Calculated properties

Task: estimate the PET-OMat-S (machine-learned potential) result for MoFeB8 in C2/m (remark: without LO-TO splitting).
Answer: top zone-centre optical mode 896 cm^-1

Q: What does PBE give for tetragonal SrPd2As2 in I4/mmm (at p = 4 GPa) (remark: without LO-TO splitting)?
A: The top zone-centre optical mode is 223 cm^-1.

Task: estimate the PBEsol result for orthorhombic Na2MgSe2 in Ibam (remark: without LO-TO splitting).
Answer: top zone-centre optical mode 355 cm^-1

Task: estimate the r²SCAN result for hexagonal Zn2STe in P63mc (remark: without LO-TO splitting).
Answer: top zone-centre optical mode 329 cm^-1

Task: estimate the PET-OMat-S (machine-learned potential) result for tetragonal ZrRuNiSi2 in I-4m2 (remark: without LO-TO splitting).
Answer: top zone-centre optical mode 489 cm^-1

Task: estimate the PBEsol+D3 result for Cd3H4O5 in P-3m1 (remark: without LO-TO splitting).
Answer: top zone-centre optical mode 3597 cm^-1

Q: What does PBEsol give for B2NAs in P-4m2 (+0.5% biaxial strain in the (110) plane) (remark: without LO-TO splitting)?
A: The top zone-centre optical mode is 831 cm^-1.

Q: What does PBEsol give for GaAlB2N4 in Amm2 (+2% uniaxial strain along [100]) (remark: without LO-TO splitting)?
A: The top zone-centre optical mode is 928 cm^-1.

Task: estimate the r²SCAN result for tetragonal HfMoN2 in P4/mmm (using the HfZrN2 cell parameters) (remark: without LO-TO splitting).
Answer: top zone-centre optical mode 424 cm^-1

Task: estimate the SevenNet-l3i5 (machine-learned potential) result for NaCl-type LaAs (remark: without LO-TO splitting).
Answer: top zone-centre optical mode 102 cm^-1

Task: estimate the PET-MAD-S 1.6 (machine-learned potential) result for B3 BeS (remark: without LO-TO splitting).
Answer: top zone-centre optical mode 569 cm^-1

Task: estimate the PBEsol result for tetragonal GaBP2 in P-4m2 (remark: without LO-TO splitting).
Answer: top zone-centre optical mode 674 cm^-1